Ti-doped polar orthorhombic Hf0.75Zr0.25O2 (Pca2₁) with Ti on 6.25% of cation sites, zero external stress, one special quasi-random Hf23Zr7Ti2O64 cell, domain-wall-free switching with interchange of the spacer and polar layers by r²SCAN+rVV10 => average anion displacement relative to the cations 0.567 Å, path-averaged effective charge of an anion -1.96 e
InF3(01-12), ligand transfer F* + AlCl(CH3)2 → Cl* + AlF(CH3)2, which hands Cl to a top In atom (originally bonded to 6 F; already with 2 Cl in place of as many F), 1.17 nm² cell by RPBE//r²SCAN+rVV10 (remark: not checked against measurements) => energy of adsorption before the reaction step (negative if bound) -0.63 eV
outward diffusion of O at the stepped Ir(211) surface, the most weakly bound atom of an adsorbed layer of 5.5 O atoms/nm² (4 per cell), with the others left on the surface, from its most stable site 2.15 to 4.3 Å deep to that up to 2.15 Å deep by BEEF-vdW on rescaled rev-vdW-DF2 geometries (remark: not checked against measurements) => overall electronic energy barrier (w/o ZPVE) 1.92 eV
2H-WSe2 (P63/mmc) doped on the W site to Ti/(Ti + W) = 12.5% (2.0×10²¹ cm⁻³), layered bulk crystal, periodic neutral dopants, pristine r2SCAN+rVV10 cell, no SOC by LAK on r²SCAN+rVV10 geometries (remark: not checked against measurements; its carriers are neither clearly free nor bound) => doping-induced energy shift of the bottom level of the split CB edge manifold 0.085 eV, unfolding weight of the lowest-energy CBM sublevel 66 %, energy shift on doping of the second-lowest component of the split conduction band minimum 0.280 eV, spectral weight of the second-lowest CBM-derived level 23 %
amorphous In-Zn-O with In:Zn = 1:2, O atom (neighbours Zn at 1.99 Å (which has 4 O), Zn at 2.07 Å (4 O), In at 2.10 Å (5 O), In at 2.11 Å (5 O)), quenched, defect-free, sample ID 6, 1 eV broadening applied, energy calibrant: measured ZnO peak by r²SCAN with a full core hole (remark: such values missed their lab check; a learned potential made the glass) => O K-edge absorption threshold (taken at a cross-section of 0.25 Mb) 531.83 eV, O K-edge XAS centroid (528–548 eV) 538.48 eV, energy of the 1st of 3 peaks in the oxygen K-edge X-ray absorption spectrum 533.8 eV, absorption peak position E_peak at the O K edge (peak 2 of 3) 535.4 eV, photon energy at the 3rd of 3 O K-edge absorption maxima 538.3 eV
alpha-quartz SiO2 in P3_221, oxygen-site nitrogen paired with interstitial sodium (N_O–Na_i), charge -1, spin 1/2, about C1 symmetry, nucleus: O with 2 Si at 1.63 Å, 4.08 Å from the atom with the most spin by hybrid DFT (HSE06) (remark: this charge is never the stable one) => isotropic hyperfine interaction with the oxygen-17 nucleus -11.1 MHz, ¹⁷O anisotropic hfi parameter (A∥ − a)/2 -0.79 MHz, oxygen-17 quadrupole coupling constant (QCC) -5.41 MHz, η_Q 0.31, atomic spin population (Voronoi partitioning) 0.019 electrons, s-orbital spin population in the atom's PAW sphere 0.001 electrons
amorphous In-Zn oxide (In:Zn = 1:1), O atom (bonded to 1 In and 2 Zn; 2.76 Å from the defect) at interstitial H (charge +1; as a hydroxyl; nearest metals Zn at 2.3 Å, Zn at 2.3 Å, Zn at 2.6 Å, Zn at 2.9 Å and In at 3.0 Å) by DFT (r2SCAN) (remark: not checked against measurements; a learned potential made the glass; without the cell's charged background, about 0.2 eV higher per unit of positive charge; with the core hole its sign may differ) => O 1s binding energy shift in the initial-state approximation, relative to the O mean in the pristine film -0.01 eV, O 1s binding energy shift in the initial-state approximation, relative to the same atom without the defect -0.02 eV
amorphous Al2O3/amorphous In3GaZn2O8 heterostructure, O atom (bonded to 1 Ga at 1.85 Å, 1 Zn at 1.89 Å and 1 In at 2.19 Å; 3.6 Å from the defect's centre; 1.7 Å into the amorphous In3GaZn2O8 from the interface) at an In vacancy with added H (charge -2; 2.3 Å into the amorphous In3GaZn2O8 from the interface) in a stack by PBEsol ΔSCF on HSE06 geometries (remark: atoms' shifts narrowly missed their lab check; one small model of the interface; includes a wider rearrangement of the stack; atoms move off their sites) => O 1s core-level shift with respect to the mean binding energy in the interior of a-In3GaZn2O8 without the defect -0.52 eV, ΔE_init(O 1s) relative to the mean binding energy inside defect-free a-In3GaZn2O8 -0.81 eV, total minus initial-state O 1s BE shift, both measured from the mean line inside the amorphous In3GaZn2O8 with the defect absent 0.29 eV